{"formula": "wurtzite AlN", "sg": "P63mc", "case": "K on Al's site, charge +1, spin 3/2, about C3v symmetry, nucleus: N with 4 Al at 1.90 to 1.97 Å and 1 K at 2.92 Å, 3.19 Å from the atom with the most spin", "xc": "r²SCAN on HSE06 geometries", "remark": "a state with opposed spins is lower; the ground state is unsure", "e²Qq/h (¹⁴N) [MHz]": 0.22, "N↑ − N↓ in the atom's Voronoi cell [electrons]": 0.023}